We ran r²SCAN+rVV10 on BaBi3Po6 (R-3m) and found that its calculated density is 8.77 g/cc, its E_compound − E_competing phases is 111 meV/atom, its E_coh is 2.84 eV per atom and its N(EF) is 0.82 per eV per atom.
When Ti3CdN (Pm-3m) is calculated with GGA-PBEsol, the calculated density is 6.34 g/cc and the N(EF) is 0.92 per eV per atom.
We ran r²SCAN+rVV10 on PdP4S5 (Cm) and found that its calculated density is 2.74 g/cc, its E_compound − E_competing phases is 83 meV/atom and its E_coh is 3.62 eV per atom.
We ran r²SCAN on PdCu4Zn2 (C2/m) and found that its calculated density is 9.31 g/cc, its E_coh is 3.41 eV per atom and its N(EF) is 0.273 per eV per atom.
When HgTlSb (P6_3/mmc) is calculated with r²SCAN+rVV10, the calculated density is 10.75 g/cc, the E_coh is 1.84 eV per atom and the N(EF) is 0.521 per eV per atom.
When LiInI (C2/m) is calculated with r²SCAN, the calculated density is 4.59 g/cc, the E_compound − E_competing phases is 93 meV/atom, the E_coh is 2.58 eV per atom and the N(EF) is 0.19 per eV per atom.
We ran r²SCAN+rVV10 on LiMg2SbTe (P3m1) and found that its calculated density is 4.05 g/cc, its E_compound − E_competing phases is 55 meV/atom and its E_coh is 2.88 eV per atom.
When Na2PdGa (P63/mmc) is calculated with r²SCAN, the calculated density is 4.23 g/cc, the E_coh is 2.53 eV per atom and the N(EF) is 0.389 per eV per atom.
When LiSbTe2 (R-3m) is calculated with r²SCAN+rVV10, the calculated density is 5.65 g/cc, the E_compound − E_competing phases is 19 meV/atom and the E_coh is 2.84 eV per atom.
When Cs2TlAlCl6 (Fm-3m) is calculated with r²SCAN+rVV10, the calculated density is 3.89 g/cc and the E_coh is 3.53 eV per atom.
When Lu3Mg2Ge3 (P6_3/mcm) is calculated with r²SCAN, the calculated density is 7.64 g/cc, the E_coh is 4.16 eV per atom and the N(EF) is 0.149 per eV per atom.
When Y2B2Cl (P6_3/mmc) is calculated with r²SCAN+rVV10, the calculated density is 5.02 g/cc, the E_compound − E_competing phases is 28 meV/atom, the E_coh is 5.67 eV per atom and the N(EF) is 0.25 per eV per atom.
When Rb2Zr2O5 (C2/m) is calculated with r²SCAN, the calculated density is 4.13 g/cc, the E_compound − E_competing phases is 65 meV/atom and the E_coh is 5.99 eV per atom.
When CsNa2BP2 (I4/mmm) is calculated with rev-vdW-DF2, the calculated density is 2.58 g/cc and the E_compound − E_competing phases is 2 meV/atom.
We ran r²SCAN on LiCaAuSb (F-43m) and found that its calculated density is 7.02 g/cc, its E_compound − E_competing phases is 307 meV/atom and its N(EF) is 0.54 per eV per atom.
We ran r²SCAN on Li2PdBe (F-43m) and found that its calculated density is 4.46 g/cc and its N(EF) is 0.284 per eV per atom.
When MgPdP (F-43m) is calculated with r²SCAN, the calculated density is 5.28 g/cc, the E_compound − E_competing phases is 156 meV/atom, the E_coh is 3.62 eV per atom and the N(EF) is 0.46 per eV per atom.
When HgScSBr (Pmmn) is calculated with r²SCAN+D4, the calculated density is 5.24 g/cc, the E_compound − E_competing phases is 49 meV/atom and the N(EF) is 0.26 per eV per atom.
When BaPt2B2 (I4/mmm) is calculated with r²SCAN, the calculated density is 10.27 g/cc, the E_compound − E_competing phases is 232 meV/atom, the E_coh is 5.58 eV per atom and the N(EF) is 0.26 per eV per atom.
In experiments on OsGe2 (C2/m), the density is 11.1 g/cm³ (monoclinic, pycnometric). When osmium digermanide (C2/m) is calculated with r²SCAN, the calculated density is 11.82 g/cc, the E_compound − E_competing phases is -11 meV/atom, the E_coh is 5.35 eV per atom and the N(EF) is 0.09 per eV per atom.
When InSiTe3 (P-31m) is calculated with rev-vdW-DF2, the calculated density is 5.59 g/cc and the E_compound − E_competing phases is -50 meV/atom.
We ran r²SCAN+D4 on CdCN2 (R-3m) and found that its calculated density is 4.85 g/cc and its E_compound − E_competing phases is -31 meV/atom.
When Ca7Hg5O6Br12 (P21/m) is calculated with r²SCAN+rVV10, the calculated density is 5.23 g/cc, the E_compound − E_competing phases is 13 meV/atom and the E_coh is 3.63 eV per atom.
We ran r²SCAN+rVV10 on Rb2PtSe2 (Immm) and found that its calculated density is 6.06 g/cc, its E_compound − E_competing phases is -93 meV/atom and its E_coh is 3.69 eV per atom.